DFT results

Calculations on the zinc-blende Sn0.5Ge0.5 (110) surface (hydrogen-terminated film, 4.4 Å thick) with AM05 yield an E_vac − E_CBM of 3.25 eV. Calculations on the (010) surface of InGaAlP3 in Imm2 (8.0 Å film) with GGA-PBE yield an E_vac − E_CBM of 4.09 eV. With HSE06@PBE, we obtain for an ultrathin sheet of monoclinic ordered Sn0.5Ge0.5SSe in Pm, No. 6 (layer count 2) (remark: doubtful) an E_vac − E_CBM of 5.81 eV. Calculations on the orthorhombic indium monoiodide (001) surface in Cmcm, No. 63 (slab thickness = 11.7 Å) with GGA-PBEsol yield an E_vac − E_CBM of 3.69 eV. With GGA-PBEsol, we obtain for the orthorhombic ordered Cd0.5Zn0.5O (010) surface in Pmc2_1, No. 26 (slab thickness = 18.0 Å) an E_vac − E_CBM of 5.31 eV. Calculations on the trigonal Pb2SnSSe2 (11-20) surface in P3m1, No. 156 (slab thickness = 8.6 Å) with GGA-PBE yield an E_vac − E_CBM of 3.46 eV. With r²SCAN, we obtain for a thin (001)-oriented layer of titanium(IV) oxide (around 9 angstroms thick, outermost oxygen swapped out for sulfur) an E_vac − E_CBM of 5.16 eV. Calculations on the rhombohedral ordered In0.5Al0.5Bi (11-20) surface in R-3m, No. 166 (slab thickness = 4.3 Å) with GGA-PBE yield an E_vac − E_CBM of 4.15 eV. With HSE06@PBE, we obtain for a thin (110)-oriented layer of lithium zinc nitride (around 10 angstroms thick, outermost lithium swapped out for indium) an E_vac − E_CBM of 3.19 eV. With HSE, we obtain for the trigonal Al2NP (11-20) surface in P3m1, No. 156 (slab thickness = 7.0 Å) an E_vac − E_CBM of 3.41 eV. Calculations on the (110) surface of Li2ClF in P4/mmm (16.5 Å film) with r²SCAN yield an E_vac − E_CBM of 0.78 eV. Calculations on the (11-20) surface of CuPt-ordered Ga2AsSb in R3m (8.3 Å film) with r²SCAN yield an E_vac − E_CBM of 3.93 eV. Calculations on the (110) surface of tetragonal GeS2 in I-42d (5.9 Å film) with HSE yield an E_vac − E_CBM of 4.29 eV. Calculations on an ultrathin sheet of tetragonal PbSnO2 in P4mm, No. 99 (layer count 3) with DFT-LDA (remark: doubtful) yield an E_vac − E_CBM of 5.51 eV. Calculations on an ultrathin sheet of orthorhombic ordered Sn0.5Ge0.5Se in Pmc2_1, No. 26 (layer count 2) with GGA-PBE (remark: doubtful) yield an E_vac − E_CBM of 3.99 eV. Calculations on the rhombohedral Al2CTe (11-20) surface in R3m, No. 160 (slab thickness = 7.2 Å) with GGA-PBEsol yield an E_vac − E_CBM of 3.93 eV.